We ran GGA-PBEsol on the (110) surface of Hf$_3$Zr$_2$C$_2$N$_3$ [I4mm, No. 107] (thickness t = 4.6 Å) and found that its surface energy is 1.88 J/m2. We ran GGA-PBEsol on P substituting for Ge (P$_{Ge}$) (next to 4 Ge) in SnGe$_3$ [R3m, No. 160] (4.76% P doping) and found that its density of states within about 0.4 eV of the Fermi level is 0.180 states/eV per atom. When α-Na$_2$UO$_4$ is calculated with HSE, the calculated band gap is 3.89 eV. We ran MGGAC on a 2D sheet of NiTeS [P3m1, No. 156] (number of layers: 1) and found that its density of states within about 0.2 eV of the Fermi level is 0.397 states/eV per atom. When a neutral Ga interstitial in La5Pd2Ga [Fmmm] (32-atom cell, from the pure elements) is calculated with rev-vdW-DF2 (remark: doubtful: it includes the strain energy of another functional's geometry), the defect formation energy is 0.03 eV. When Au substituting for Ti (Au$_{Ti}$) in Cu3Au-type TiPt$_3$ (25% Au doping) is calculated with HSE, the density of states within about 0.4 eV of the Fermi level is 0.477 states/eV per atom. When the (110) surface of inverse Heusler Mn$_2$CoGe (thickness t = 6.0 Å) is calculated with GGA-PBEsol (remark: doubtful: the run may have ended in a false, metastable or unconverged electronic or spin state), the spin polarisation near the Fermi level is -1.94 %. We ran vdW-DF3-opt2 on the (001) surface of CaBi2O4 [C2/m] (12.2 Å film) and found that its ionization energy is 5.82 eV. We ran GGA-PBEsol on S substituting for O (S$_{O}$) (next to 3 Hf and 3 Zr) in Hf$_3$Zr$_9$O$_4$ [R32, No. 155] (1 of 8 replaced) and found that its density of states within about 0.4 eV of the Fermi level is 0.608 states/eV per atom. We ran r²SCAN on a neutral vacant Zn site (Va$_{Zn}$) (site 2 of 4) in Mg$_3$Zn$_8$Sn [P3m1, No. 156] (supercell size: 36 atoms) and found that its density of states within about 0.4 eV of the Fermi level is 0.283 states/eV per atom. When a neutral vacant Br site (Va$_{Br}$) in vacancy-ordered double perovskite Cs$_2$TeBr$_6$ (supercell size: 36 atoms) is calculated with BEEF-vdW, the calculated gap between filled and empty levels is 0.510 eV. When the (11-20) surface of Mg2CdZnTe4 [R3m] (9.0 Å film) is calculated with HSE, the surface energy is 0.28 J/m2. We ran GGA-PBEsol on a (0001) film of Pt2In3 (about 11 Å thick) (remark: doubtful) and found that its work function is 4.20 eV. When the (100) surface of Cs$_2$GeF$_2$Cl$_4$ [I4/mmm, No. 139] (thickness t = 7.0 Å) is calculated with r²SCAN, the ionization energy is 7.03 eV. We ran PET-OMat-S (machine-learned potential) on Nb$_6$C$_5$N [P-31m, No. 162] (remark: without LO-TO splitting) and found that its top optical phonon is 698 cm-1. We ran r²SCAN on Mg$_5$In$_4$Al [P4/mmm, No. 123] and found that its energy of formation is -0.10 eV/atom. When MgSc$_6$Ir$_5$ [Immm, No. 71] is calculated with SevenNet-0 (machine-learned potential), the lowest optical phonon at the zone centre (negative if imaginary) is 47.52 cm⁻¹. We ran PBEsol+U on Ba$_3$NiO$_4$ [R-3c, No. 167] and found that its largest spin moment on one atom is 1.444 μB. When Zr$_3$Se$_4$ [P-1, No. 2] is calculated with GGA-PBEsol, the volume is 22.0 Å³/atom. When Cd substituting for In (Cd$_{In}$) in Ba$_2$AuInO$_4$ [P4/mmm, No. 123] (1 of 4 replaced) is calculated with vdW-DF-C09 (remark: doubtful: it includes the strain energy of another functional's geometry), the substitution energy is 2.26 eV. We ran HSE on the (100) surface of La$_2$TaN$_3$O [Immm, No. 71] (thickness t = 4.0 Å) and found that its ionization energy is 3.39 eV. When the (110) surface of RuIr$_3$ [P4/mmm, No. 123] (thickness t = 9.5 Å) is calculated with GGA-PBEsol, the surface energy is 3.38 J/m2. When ZrFe$_4$P$_2$ [P4$_2$/mnm, No. 136] is calculated with HSE, the density of states within about 0.4 eV of the Fermi level is 0.328 states/eV per atom, the spin polarisation near the Fermi level is -38.27 % and the largest spin moment on one atom is 3.012 μB. When a (0001) surface slab of Ca$_2$Mg$_4$Zn (thickness: approx. 15 Å, indexing: ordered cell, substitution: Cd for outermost Mg) is calculated with MS0, the work function is 4.00 eV.